Calculated properties

Within ωB97X-D3(BJ), gaseous B(SH)3⁺ (doublet, cation of: tris(sulfanyl)borane) is found to have a zero-point energy of 0.907 eV, a harmonic frequency of the softest vibrational mode of 87 cm^-1 and a maximum harmonic vibrational wavenumber of 2726 cm^-1. Within rev-vdW-DF2, the band of the O-H stretch of hydrogen-bonded OH bonded to two Al (the lower in wavenumber of 2 such; one mode per cell) at the reacting site after the step O-H* + Hf(MeCp)2Me(OMe) → O-Hf(MeCp)2(OMe)* + CH4 on hydroxylated α-Al2O3(0001), with 15.3 bridging OH per nm² (1.4 nm² cell) (remark: such values missed their lab check in r2SCAN+rVV10; the product may have lower forms) is found to have a band position (harmonic approximation) of 3323 cm^-1. Within r²SCAN, interstitial C at the metastable form of the coincidence interface of C54 TiSi2(001) with N-terminated TiN(111) (one solute atom per 1.38 nm², matched at 7:19 surface cells, rotated by 4.2°, TiN strained by -3.1% and -3.6%, with a the shortest axis and c the longest) (remark: not checked against measurements; an idealized interface, with no sites tried inside the TiN; the clean interface may be only metastable) is found to have a ΔE_seg for the preferred segregation site, vs an interstitial site in bulk TiSi2 (<0 = bound) of -2.23 eV. A Zn atom (bonded to 4 O at 1.91 to 2.00 Å) in a-In–Ga–Zn–O with cation ratio In:Ga:Zn = 4:2:3 (defect-free, quenched sample 2) was studied in r²SCAN (remark: such values missed their lab check; a learned potential made the glass), where its zinc-67 quadrupolar coupling C_Q equals 20.0 MHz and its EFG asymmetry parameter η equals 0.40. gaseous ZnHMe (name: hydrido(methyl)zinc) was studied in ωB97X-D3(BJ), where its distance from central Zn to ligand H equals 1.542 Å, its Zn-C internuclear distance equals 1.942 Å and its bond angle ∠(C–Zn–H) equals 180 degrees. Within HSE06, an O atom (bonded to 2 Si at 1.59 to 1.67 Å with an angle of 139°; 3.5 Å from the defect's centre; 0.8 Å into the amorphous SiO2 from the Si/SiO2 interface at the channel's lower face) at a Si dangling bond (backed by three Si) (charge -1; 0.4 Å into the Si from the Si/SiO2 interface at the channel's lower face) in a stack of Hf0.5Zr0.5O2/SiO2 gate stack on Si(001) (remark: one small model of the interface) is found to have an O IAO charge (ground state) of -0.91 e. the aqueous cleavage of the Si-O bond of Si(OH)3-OSiH3 (a cluster model of SiO2) by water (helped by ethylenediamine) (3 further explicit waters, etchant at 1 mol/L, associative path) was studied in LC-ωPBE-D3(BJ)/SMD//B3LYP-D4 (remark: this method missed its lab check), where its free energy of the pre-reaction complex with respect to the isolated reactants at 25 °C equals -2.5 kJ mol⁻¹, its free energy of TS1 with respect to the isolated reactants at 25 °C (Si–O formation with 2 H transfers) equals 47.5 kJ mol⁻¹, its free energy ΔG of the reaction intermediate referenced to infinitely separated reactants (adduct, 25 °C) equals 26.0 kJ mol⁻¹, its G(TS2) − G(separated reactants) for the Si–O bond-breaking step at 25 °C equals 49.7 kJ mol⁻¹ and its G(product complex) − G(separated reactants) at 25 °C equals 7.6 kJ mol⁻¹. A surface O atom (bonded to Ga, and to W of the adsorbate; 0.5 Å below the adsorbate-free surface's top heavy atom) beside the adsorbed product of the step O-H* + WF6 → O-WF5* + HF on InGaZnO4 (amorphous, 6.9 surface OH per nm²) (coverage 0.86 per nm²) was studied in PBEsol ΔSCF on r2SCAN+rVV10 geometries (remark: its lab check passed, but had no case like this; one small patch, and a learned potential made the glass; the surface is metastable, as it has a lower form; the product may have lower forms), where its O 1s BE (vs. E_vac of the adsorbate-free surface, one-point calibration to experiment) equals 536.57 eV and its O 1s CLS relative to the substrate component equals 1.93 eV. a vacancy of P in free-standing monolayer phosphorene was studied in r2SCAN+rVV10 with spin–orbit coupling (remark: such values missed their lab check), where its E(0/−1) - E_VBM equals 0.77 eV, its E_CBM - E(0/−1) equals 0.26 eV and its vacuum-referenced (0/-1) charge transition level equals -4.42 eV. a junction of two bcc Mo(110) electrodes separated by O at 7.1 atoms per nm² (listed from the bottom up, close-packed rows parallel) was studied in r²SCAN (remark: this method missed its lab check; an idealized interface; a lower structure may exist), where its W_sep (weakest cleavage plane) equals 3.25 J m-2. the gas-phase ion-pair formation e⁻ + C2F6 → C2F5⁺ + F⁻ + e⁻ (parent molecule: hexafluoroethane) was studied in B2GP-PLYP-D3(BJ)//ωB97X-D3(BJ) (remark: not checked against measurements), where its reaction threshold energy from thermochemistry at 0 K equals 11.17 eV. Within HSE06, oxygen vacancy near the a-Al2O3/a-In3GaZn2O8 interface (6.7 Å into the amorphous In3GaZn2O8 from interface 2, at a site bonded to 4 In, Fermi level at the VBM of amorphous In3GaZn2O8, against O2 molecules) (remark: one site in one model; the defect moves or rebonds away from this site; not converged with the cell's size; a lower structure may be missing; not checked against measurements) is found to have a formation energy, charge state +2 of -3.18 eV.